| crystal | space group | system | theory | remark | result |
|---|---|---|---|---|---|
| CO<sub>2</sub>(ads) on O-precovered Ir(111) with an O areal density of 5.8 × 10^14 cm⁻² | - | A = 1.03 nm² | rev-vdW-DF2 | this method missed its lab check on clean surfaces | adsorption energy (negative if bound) -0.24 eV; change in adsorption energy from the clean surface (positive if weaker) -0.07 eV |
| pristine Ru(0001) | - | tricarbonyl(2,3-dimethylbutadiene)ruthenium adsorbed on a full inhibitor layer of ethanol (bound by EtOH → C2H5O* + ½ H2; 5.7 per nm²), less one molecule per cell,, supercell area of 1.57 nm² | r²SCAN+rVV10 | not checked against measurements; it binds more strongly between the inhibitors | molecular adsorption energy (negative if bound) -0.44 eV |
| interstitial H in amorphous InGaZnO<sub>4</sub> (cooling rate of 3 × 10¹² K/s) | - | realization no. 8 of the 168-atom cell | HSE06 (relaxed in HSE06) + transition-state theory with r²SCAN prefactors | a learned potential made the glass; the activation energy is too high, to judge by measurements | log10 of the defect's diffusivity in cm²/s (charge +1, at 100 °C) -19.0; log10 of the defect's diffusivity in cm²/s (charge +1, at 200 °C) -15.3; log10 of the defect's diffusivity in cm²/s (charge +1, at 300 °C) -13.0; log10 of the defect's diffusivity in cm²/s (charge +1, at 400 °C) -11.3 |
| gaseous FeOCl2 | - | name: dichlorooxoiron | ωB97X-D3(BJ) | - | Fe-O distance 1.575 Å; Fe-Cl distance (center to ligand) 2.111 Å; Cl-Fe-Cl angle 141 degrees; Cl-Fe-O angle 109 degrees |
| SiI2CH3 adsorbed on Si-terminated hexagonal MoSi2(10-11) | - | - | rev-vdW-DF2 | the surface itself rearranges | shortest bond from adsorbate Si to surface Si 2.35 Å; shortest bond from adsorbate I to surface Si 2.90 Å; shortest bond from adsorbate I to surface Mo 2.94 Å; C-H bond length within the adsorbate 1.10 Å; C-Si bond length within the adsorbate 1.88 Å; longest Si-I bond length within the adsorbate 2.68 Å |
| initially clean m-HfO<sub>2</sub>(001) after O → 2 Br exchange at 2.8 O/nm² (rearranged structure) | - | reaction O(surface) + 2 HBr(g) → 2 Br(surface) + H2O(g), cell area 1.05 nm² | HSE06//r²SCAN+rVV10 | not checked against measurements; a rebuilt layer, which a real surface needn't reach | mean reaction energy (from zero up to this coverage) -1.56 eV; mean reaction energy (from 0.9 per nm² up to this coverage) -1.03 eV |
| bare (110) face of NiAl | - | F atom (in C4F4; bonded to C; F-C 1.37 Å; one of 2 alike) of reacted hexafluorobutadiene (split into 2 × F (on Al) and C4F4 (on Al and Ni)), coverage = 1.08/nm2 | r²SCAN on r²SCAN+rVV10 geometries | other products may be lower | Bader charge of F (ground state) -0.67 e; Bader charge of F (with the core hole, counting its charge) 0.00 e; adsorbate's gain of Bader electrons with the core hole (which overstates the charge transfer) 0.61; range of the initial-state F 1s shifts over the like atoms (highest less lowest) 0.31 eV |
| amorphous indium gallium zinc oxide with an atomic ratio of In:Ga:Zn = 5:1:3 | - | Zn atom (with a share of the trapped electrons; neighbours O at 1.93, 2.13 and 2.35 Å; nearest metal In at 2.79 Å; 1.62 Å from the defect) at an O vacancy (charge 0; the missing O was bonded to 3 In and 1 Zn; nearest metals Zn at 1.6 Å, In at 2.0 Å, In at 2.2 Å, In at 2.4 Å and In at 3.6 Å) | r²SCAN | such values missed their lab check; a learned potential made the glass; it may ionize in a larger cell; the sign means little, as η is near 1 | quadrupole coupling C_Q of ⁶⁷Zn -27.2 MHz; field-gradient asymmetry η 0.96 |
| beta-Si3N4 | P63/m | Sc on Si's site, in its lowest form at each charge | HSE06 | not checked against measurements | relaxation volume (charge 0) 12.2 Å³ |
| silanol-terminated SiO<sub>2</sub> (α-cristobalite, (101) face) with 4.9 single ≡Si–OH sites per nm² | - | Si atom (in a molecule with no bond to the surface; bonded to N and 3 C) of intact adsorbed SiMe3(NEt2), coverage = 0.61/nm2 | r²SCAN ΔSCF on r²SCAN+rVV10 geometries | not checked against measurements | core-level Si 2p3/2 binding-energy shift (relative to Si bonded to N and 3 C in gaseous SiMe3(NEt2)) 0.19 eV; initial-state part of the Si 2p3/2 shift (relative to Si bonded to N and 3 C in gaseous SiMe3(NEt2)) 0.82 eV; final-state (screening) part of the Si 2p3/2 shift (relative to Si bonded to N and 3 C in gaseous SiMe3(NEt2)) -0.63 eV |
| amorphous In-Ga-Zn oxide (In:Ga:Zn = 4:1:1) | - | - | r²SCAN | a learned potential made the glass | mean coordination number of O 3.64 |
| the gas-phase dissociative electron attachment e⁻ + NbO(NH2)2 → Nb(NH2)2 + O⁻ | - | - | r²SCAN-D4//ωB97X-D3(BJ) | not checked against measurements | thermochemical threshold energy at 0 K 6.42 eV |